Simulation summary

crystal	space group	functional	remark	Pugh's ratio B/G	longitudinal sound velocity [km/s]	shear sound velocity [km/s]	average acoustic velocity [km/s]	Debye temperature (ΘD) [K]	amorphous limit of the lattice thermal conductivity [W m⁻¹ K⁻¹]
tetragonal Ru2TaHf3	P4/mmm, No. 123	r²SCAN	metallic, and in good metals electrons carry most of the heat	1.97	4.62	2.54	2.84	323	0.79